{"compound": "Fe₄BaSb₂O₁₂", "space_group": "I4/m, No. 87", "method": "r²SCAN+U", "remark": "elastically unstable", "D_calc [g/cm3]": 5.55}
{"compound": "CuPdRhGe", "space_group": "F-43m, No. 216", "method": "r2SCAN meta-GGA", "remark": "elastically unstable", "D_calc [g/cm3]": 10.7}
{"compound": "MoNbFeO₆", "space_group": "P4₂nm, No. 102", "method": "r²SCAN+U", "D_calc [g/cm3]": 5.51}
{"compound": "Cu₆Rh", "space_group": "R-3m, No. 166", "method": "r2SCAN meta-GGA", "remark": "elastically unstable", "D_calc [g/cm3]": 9.67}
{"compound": "Zn₂Cu₂Sr₃Sb₄", "space_group": "P-3m1, No. 164", "method": "r²SCAN+rVV10", "D_calc [g/cm3]": 5.81}
{"compound": "Pd₂ScSi₃", "space_group": "C2/m, No. 12", "method": "r2SCAN meta-GGA", "D_calc [g/cm3]": 5.80}
{"compound": "Pd₅Ni", "space_group": "P-62m, No. 189", "method": "r2SCAN meta-GGA", "D_calc [g/cm3]": 11.3}
{"compound": "GaPt₆Ni₅", "space_group": "Cmmm, No. 65", "method": "r2SCAN meta-GGA", "D_calc [g/cm3]": 15.9}
{"compound": "Fe4Ni3", "space_group": "I4/mmm", "method": "r2SCAN meta-GGA", "remark": "elastically unstable", "D_calc [g/cm3]": 8.29}
{"compound": "Ba2PdAu3Bi4", "space_group": "P-4m2", "method": "r²SCAN+rVV10", "D_calc [g/cm3]": 10.7}
{"compound": "SnCrGeO₆", "space_group": "P4₂nm, No. 102", "method": "r²SCAN+U", "D_calc [g/cm3]": 6.10}
{"compound": "Y2Ni4CuSb3", "space_group": "P-4m2", "method": "r2SCAN meta-GGA", "D_calc [g/cm3]": 7.82}
{"compound": "NH4Sn(HPO4)F", "space_group": "Pnma", "method": "r²SCAN+rVV10", "D_calc [g/cm3]": 3.22}
{"compound": "Bi₃Pd₄CaBa₂", "space_group": "P-4m2, No. 115", "method": "r²SCAN+rVV10", "D_calc [g/cm3]": 8.68}
{"compound": "Bi₂PdRhSr", "space_group": "P2₁/m, No. 11", "method": "r²SCAN+rVV10", "D_calc [g/cm3]": 9.73}
{"compound": "AuMgSr₆", "space_group": "Amm2, No. 38", "method": "r2SCAN meta-GGA", "D_calc [g/cm3]": 3.35}
{"compound": "Ga₄Ti₅", "space_group": "P6₃/mcm, No. 193", "method": "r2SCAN meta-GGA", "D_calc [g/cm3]": 5.98}
{"compound": "CoW₃P₆O₂₄", "space_group": "R3, No. 146", "method": "r²SCAN+U", "D_calc [g/cm3]": 4.21}
{"compound": "Ag2AlF5", "space_group": "Cmcm", "method": "r2SCAN meta-GGA", "D_calc [g/cm3]": 5.47}
{"compound": "La2Ni4AlSn3", "space_group": "P-4m2", "method": "r2SCAN meta-GGA", "D_calc [g/cm3]": 7.56}
{"compound": "In2Ga6Sn", "space_group": "P-3m1", "method": "r2SCAN meta-GGA", "remark": "elastically unstable", "D_calc [g/cm3]": 6.58}
{"compound": "Co₃TeO₈", "space_group": "R-3m, No. 166", "method": "r²SCAN+U", "D_calc [g/cm3]": 5.41}
{"compound": "Ba10NiTi8NbO30", "space_group": "I4/mmm", "method": "r²SCAN+U", "D_calc [g/cm3]": 6.12}
{"compound": "Ga₉ZnSc₂", "space_group": "P4/mmm, No. 123", "method": "r2SCAN meta-GGA", "D_calc [g/cm3]": 6.39}